formula  space group  system  functional  remark  result
β-Ga2O3  C2/m  substitutional Au on the Ga site (AuGa), charge -1, spin 1/2, on the Ga site with 6 O at a mean 2.00 Å, about C1 symmetry, nucleus: Ga with 6 O at 1.94 to 2.10 Å, 3.16 Å from the atom with the most spin  DD-PBE0 on HSE06 geometries  -  ⁶⁹Ga quadrupolar coupling constant CQ 14.0 MHz; Voronoi spin population of the atom -0.001 electrons
N2H4 adsorbed on Ru(0001) precovered with 5.9 CH3 per nm²  -  1.02 nm² cell  rev-vdW-DF2  -  adsorbate net charge from Bader charge analysis 0.18 e; adsorption-induced work function change -0.55 eV; highest harmonic wavenumber of the adsorbate 3373 cm-1
MgAl2O4 spinel  Fd-3m  Ru at an interstitial site (Ru_i)  r²SCAN with HSE06 band edges  a lower state may be missing; an unsure finite-size correction; such peaks were too low in GaN  photoluminescence peak energy for radiative recombination of a conduction-band electron with the defect in charge state +3 3.58 eV
4H-SiC  P6_3mc  defect pair of O at an interstitial site and a C self-interstitial (O_i–C_i), 4H polytype, charge -1, Cs symmetry, local vibrational mode: the 5th highest of 5 found about its light atoms, in a phonon gap  r2SCAN  its lab check passed, but had no case like this  harmonic isotope shift ν(¹³C) − ν(¹²C) for substitution of the defect C atom -3.7 cm-1; harmonic ¹⁶O → ¹⁸O isotope shift for the defect O atom -2.6 cm-1
gas-phase dissociative electron attachment e⁻ + PtCl2(cod) → PtCl2⁻ + cod  -  cod: 1,5-cyclooctadiene  B2GP-PLYP-D3(BJ)//ωB97X-D3(BJ)  not checked against measurements  thermochemical threshold at 0 K 0.20 eV
acidic hydrolytic cleavage of the Ge-Ge linkage in the Ge cluster model GeH(GeH3)2-GeH3 with aqueous H3O⁺  -  explicit solvation by 3 extra waters, 1 molar etchant, dissociative channel  LC-ωPBE-D3(BJ)/SMD//B3LYP-D4  this method missed its lab check  free energy of the pre-reaction complex with respect to the isolated reactants at 25 °C 29.8 kJ/mol; Gibbs energy of the first transition state relative to the separated reactants (Ge-Ge breaks and H transfer, 25 °C) 197.1 kJ/mol; free energy of the bond-cleaved intermediate (no replacement group bound) with respect to the isolated reactants at 25 °C 145.1 kJ/mol; Gibbs free energy of the product complex relative to the separated reactants at 25 °C 53.1 kJ/mol
amorphous indium gallium oxide with an atomic In:Ga ratio of 1:2  -  Ga atom (bonded to 4 O; 3.89 Å from the defect) at interstitial H (charge -1; as a hydroxyl; nearest metals Ga at 2.4 Å, Ga at 2.4 Å, Ga at 2.5 Å, In at 2.6 Å and Ga at 3.1 Å)  HSE06 on r²SCAN geometries  such values missed their lab check; a learned potential made the glass; metals trap two of the electrons, and in HSE06 such forms are almost never as stable as charge +1; includes a lasting rearrangement of the glass  ⁷¹Ga quadrupole coupling constant (C_Q) -11.5 MHz
MgF2 bulk  P42/mnm  etch reaction MgF2(s) + 2 Hdmae(g) → Mg(dmae)2(g) + 2 HF(g) (dmae = 2-dimethylaminoethoxide)  rev-vdW-DF2//r²SCAN+rVV10  only r2SCAN+rVV10 has a lab check's verdict  total reaction energy per atom removed 3.80 eV
monoclinic HfO2  P2_1/c  defect pair of a missing O atom and substitutional Ti on the Hf site (VO–TiHf), O site with Hf coordination number 4 and average bond distance 2.20 Å, supercell moment 1 μB for charge -1, 2 μB for charge -2  r2SCAN  from an extrapolated curve; such values missed their lab check  ΔE_rel at q = -2, initial geometry q = -1 0.62 eV; S (q = -2, from the q = -1 geometry) 13
the reaction Ir(acac)(CO)2* → Ir(CO)2* + acac* on Ir(211) precovered with 7.7 NH per nm²  -  1.82 nm² cell, acac: acetylacetonate  harmonic transition-state theory on RPBE//rev-vdW-DF2  it may split as it lands; may be too fast, as any rise to the separated fragments isn't counted; the reactant is unbound in this method, so this means little  log10 k_fwd (s⁻¹) at 200 °C 11.2; log10 k_fwd (s⁻¹) at 300 °C 11.5; log10 k_fwd (s⁻¹) at 400 °C 11.7
wurtzite polymorph of Al0.67Sc0.33N with P substituting for 4.17 of every 100 anions  -  no applied stress, one quasirandom Al32Sc16P2N46 supercell, lowest-energy route found for polarity inversion of 48 f.u., path unconstrained  r2SCAN  not checked against measurements  ΔEsw (switching barrier) 58.6 meV per formula unit
GaAs  F-43m  F in an interstitial site at the Ga core of the perfect 60° dislocation, Burgers vector 1/2⟨110⟩, line along ⟨110⟩, glide plane (111), core structure: glide set, with a 5/7 ring and a single period, one defect per 16.0 Å of line  HSE06 on r²SCAN geometries  the same calculation in r2SCAN missed its lab check in Si; includes the potential of a charged line, which depends on the cell  binding energy to the dislocation in charge state -1 (positive = attractive) 1.40 eV